4H-silicon carbide [P63mc], B–Ge complex (B_Si–Ge_Si), 4H polytype, charge 0, spin 1/2, on the hexagonal site of Si and the hexagonal site of Si, about C1 symmetry, nucleus: C with 4 Si at 1.89 to 1.90 Å, 2.96 Å from the atom with the most spin / r²SCAN on HSE06 geometries (remark: in a test radical the isotropic part was over 25% off the all-electron value) / isotropic HFCC for ¹³C 16.7 MHz / ¹³C anisotropic hyperfine parameter b (A∥ = a + 2b) 6.59 MHz
carbon (C) [Fd-3m], B–O complex (B_C–O_C), charge 0, spin 1/2, about Cs symmetry, nucleus: C with 4 C at 1.53 to 1.55 Å, 2.33 Å from the atom with the most spin / PBEsol on HSE06 geometries / isotropic HFCC for ¹³C 35.1 MHz / ¹³C anisotropic hyperfine parameter b (A∥ = a + 2b) 4.10 MHz / atomic spin population (Voronoi partitioning) 0.036 electrons